compound  symmetry  system  method  remark  result
(10-12) GaMn3Zn2 surface  P-3m1, #164  -  DFT (r2SCAN)  -  γ_surf 1.34 J/m^2
F2O2Te  P2_1/c, #14  -  hybrid DFT (HSE06)  -  computed energy gap 4.10 eV
Au5Mn  P-3m1, #164  -  DFT (r2SCAN)  -  ΔHf -0.07 eV atom⁻¹
Ag4CdCs2F26Fe6  Cm, #8  -  DFT (r2SCAN)  -  cell volume per atom 15.3 Å^3/atom
Mg2HgZnTe4  I-4  (001) surface  r2SCAN+rVV10  -  γ_surf 0.45 J/m^2
Al2O6W  Pbcn, #60  -  r2SCAN+U  -  ΔHf -2.81 eV atom⁻¹
BaIn2BiSb  P-3m1  (10-10) surface  r2SCAN+rVV10  -  γ_surf 0.57 J/m^2
Al2NbTi2  P2_1/m, #11  -  DFT (r2SCAN)  -  total magnetic moment per atom 0.00 μB/atom
BaMgS2  Pnma  (101) surface  r2SCAN+rVV10  perhaps lowered by a distortion  γ_surf 0.70 J/m^2
FeReY  Imma, #74  -  DFT (r2SCAN)  -  cell volume per atom 17.8 Å^3/atom
AlGaLa  P6_3/mmc, #194  -  DFT (r2SCAN)  -  total magnetic moment per atom 0.00 μB/atom
BaF2HMnO2PY2  P6_3mc, #186  -  DFT (r2SCAN)  -  ΔHf -2.78 eV atom⁻¹
BMn6Si2  P-62m, #189  double counting: fixed, kelvin: 600  r2SCAN+DMFT at 600 K with a fixed double counting  -  magnetic-ion share of the DMFT DOS at the gap edge where that share is smaller (0 if gapless or if a wide band sets the gap) 0.00 %
Sr2ZnO3  Pnma  -  DFT (r2SCAN)  -  cell volume per atom 14.6 Å^3/atom
GaMoO2  P-1, #2  -  DFT (r2SCAN)  -  density 6.93 g cm⁻³; cohesive energy per atom 5.13 eV atom⁻¹; electronic DOS g(EF) 0.075 per eV per atom
CoLiMgMn2O8Zn  P4_3, #78  ion: Li, by: vacancy, directions: 1  a search for hops corrected in HSE06 (with a learned potential, which alone relaxed some or all structures)  -  V_Li hopping barrier E_mig for the easiest percolating pathway at the HSE06 level 3.31 eV
Fe(SCN)2  C2/m  -  r2SCAN+rVV10  -  computed energy gap 1.35 eV
C2Ca9Sb2Te  P-3m1, #164  -  DFT (r2SCAN)  -  cell volume per atom 27.0 Å^3/atom
Al4Ge3Se4Si  Pm, #6  -  r2SCAN+rVV10  -  ΔHf -0.57 eV atom⁻¹
Ba2GaSbO6  Fm-3m  -  DFT (r2SCAN)  -  ΔHf -2.42 eV atom⁻¹
Mn2SiC  P63/mmc  -  DFT (r2SCAN)  -  B0 190 GPa
Mg2Ga2S5  P-3m1  -  r2SCAN+rVV10  -  cell volume per atom 19.9 Å^3/atom
C2Co2LaY  P4_2/mcm, #132  -  DFT (r2SCAN)  -  highest magnetic moment on any atom 1.29 Bohr magnetons; magnetization 0.00 T; Fermi-level spin polarization magnitude 0.00 %; energy advantage of parallel spin alignment over the best alternative arrangement -84 meV per magnetic atom
PdSe4V  P-3m1, #164  -  DFT (PBEsol)  the magnetic order is undecided  highest magnetic moment on any atom 1.25 Bohr magnetons; magnetization 0.12 T; Fermi-level spin polarization magnitude 82 %; energy advantage of parallel spin alignment over the best alternative arrangement 2 meV per magnetic atom
TiV5Ga2  P-4m2  -  DFT (r2SCAN)  -  elastic shear modulus 69 GPa; tensile modulus 176 GPa
La3SbSe4Sr  P2_1/m, #11  -  DFT (r2SCAN)  -  cell volume per atom 30.7 Å^3/atom
Ti5W3In2  P63/mmc  -  DFT (r2SCAN)  -  highest magnetic moment on any atom 0.97 Bohr magnetons; magnetization 0.00 T; Fermi-level spin polarization magnitude 0.00 %; energy advantage of parallel spin alignment over the best alternative arrangement -9 meV per magnetic atom
C6Mn3N8S3  P-6, #174  -  r2SCAN+rVV10  -  ΔHf -0.02 eV atom⁻¹
C4CuEr4Fe2Ni  P4_2/mmc, #131  -  DFT (r2SCAN)  -  ΔHf -0.39 eV atom⁻¹
Cu2FNbO4  P2_1/c, #14  -  r2SCAN+U+rVV10  -  density 5.38 g cm⁻³; E_compound − E_competing phases 13 meV/atom
Be9Mg2Si2  I4/mcm, #140  -  DFT (r2SCAN)  -  total magnetic moment per atom 0.00 μB/atom
Ni5Si  Cmmm, #65  -  DFT (r2SCAN)  -  elastic shear modulus 98 GPa; tensile modulus 258 GPa